K2PaTaO6 [Fm-3m] / DFT-r2SCAN / magnetic moment 0.00 μB/atom
Rb2Ir3O8 [R-3m] / DFT-r2SCAN (remark: the magnetic order is undecided) / magnetic moment 0.00 μB/atom
KV2O5 [P21/m] / DFT-PBEsol / magnetic moment 0.00 μB/atom
WO2(SO4) [P21/c] / HSE06+D3 / magnetic moment 0.00 μB/atom
ordered MgGe0.5Si0.5P2 [I-4] / r2SCAN+rVV10 / magnetic moment 0.00 μB/atom
RuTaO4 [P21212] / DFT-r2SCAN / magnetic moment 0.00 μB/atom
VO2F [Cmcm] / r2SCAN+rVV10 / magnetic moment 0.00 μB/atom
Mg3Cr2F12 [P21212] / DFT-r2SCAN / magnetic moment 0.00 μB/atom
CaNi5Pt42 [P-6m2] / DFT-r2SCAN / magnetic moment 0.31 μB/atom
Tm11Sb2Te20 [P2/m] / r2SCAN+rVV10 (remark: 4f moments left out) / magnetic moment 0.00 μB/atom
Ba10(O2)(PO4)6 [P-3] / DFT-r2SCAN / magnetic moment 0.00 μB/atom
Na3YBr6 [P21/c] / DFT-r2SCAN / magnetic moment 0.00 μB/atom